Simulation summary

We ran r²SCAN on r²SCAN+rVV10 geometries on a surface Ga atom (bonded to 3 As, and to N of the adsorbate; 0.4 Å below the adsorbate-free surface's top heavy atom) beside intact adsorbed N2H4 on bare, unpassivated (110) GaAs (areal coverage of 0.74 per square nanometer) and found that its Bader charge on Ga in the ground state is 0.83 e and its QTAIM charge of Ga in the presence of the core hole, including the hole's charge is 0.79 e.
When interstitial gallium next to zinc replacing gallium in β-Ga<sub>2</sub>O<sub>3</sub> (charge +2, on the Ga site with 4 O at 1.84 to 1.87 Å, atom: Ga with 4 O at 1.81 to 1.94 Å, part of the defect) is calculated with r2SCAN, the ground-state Bader charge of Ga is 1.89 e.
When hafnium replacing aluminum next to gallium replacing aluminum in AlN (charge +1, atom: Ga with 4 N at 1.93 to 1.97 Å, part of the defect) is calculated with r2SCAN, the ground-state Bader charge of Ga is 1.60 e.
We ran r2SCAN on cadmium replacing gallium next to boron replacing gallium in GaN (in the q = -1 charge state) and found that its q<sub>Bader</sub>(Ga) averaged over 2 atoms 3.6 Å from the defect center is 1.61 e, its q<sub>Bader</sub>(N) averaged over 2 atoms 3.6 Å from the defect center is -1.60 e, its q<sub>Bader</sub>(Ga) averaged over 3 atoms 4.1 Å from the defect center is 1.60 e, its Ga Bader charge (one atom, 4.3 Å from the defect center) is 1.62 e and its Ga Bader charge (one atom, 4.7 Å from the defect center) is 1.60 e.